{"formula": "Ag2LaSn2", "sg": "I4/mmm, no. 139", "xc": "r2SCAN meta-GGA", "enthalpy of formation [eV per atom]": -0.47}
{"formula": "AsKS2", "sg": "Cc, no. 9", "xc": "r2SCAN meta-GGA", "enthalpy of formation [eV per atom]": -0.75}
{"formula": "AuHgRbSe2", "sg": "Pccm, no. 49", "xc": "r²SCAN+rVV10", "enthalpy of formation [eV per atom]": -0.53}
{"formula": "AlMgRh2", "sg": "Fm-3m, no. 225", "xc": "r2SCAN meta-GGA", "enthalpy of formation [eV per atom]": -0.89}
{"formula": "CCsNO", "sg": "R3c, no. 161", "case": "no spin", "xc": "r2SCAN meta-GGA", "enthalpy of formation [eV per atom]": -1.10}
{"formula": "CdSn4Te5", "sg": "I4/m, no. 87", "xc": "r2SCAN meta-GGA", "enthalpy of formation [eV per atom]": -0.29}
{"formula": "Be3Cu2Pt", "sg": "R-3m, no. 166", "xc": "r2SCAN meta-GGA", "enthalpy of formation [eV per atom]": -0.24}
{"formula": "HNSr2", "sg": "R-3m, no. 166", "xc": "r2SCAN meta-GGA", "enthalpy of formation [eV per atom]": -0.77}
{"formula": "GeTe4Zr", "sg": "Cmc21, no. 36", "xc": "r²SCAN+rVV10", "enthalpy of formation [eV per atom]": -0.60}
{"formula": "GdH6NaNi", "sg": "F-43m, no. 216", "xc": "r2SCAN meta-GGA", "enthalpy of formation [eV per atom]": -0.39}
{"formula": "AsK3Nb2Se11", "sg": "Cc, no. 9", "xc": "r²SCAN+rVV10", "enthalpy of formation [eV per atom]": -0.85}
{"formula": "BiLiO3", "sg": "R3c, no. 161", "xc": "r2SCAN meta-GGA", "enthalpy of formation [eV per atom]": -1.33}